Computed values

| Compound | Case | Method | r(C···H) of the scissile bond in the transition structure [Å] | Imaginary frequency of the transition state (magnitude, rigid slab) [cm^-1] | net Bader charge of the adsorbate at the transition state [e] | ΔZPE‡ (forward) [eV] |
|---|---|---|---|---|---|---|
| reaction Ru(acac)2(CO)2* → Ru(CH3C(O)CHC(CH2)O)(acac)(CO)2* + H* on Ru(10-15) | acac: acetylacetonate | rev-vdW-DF2 | 1.43 | 847 | -1.53 | -0.14 |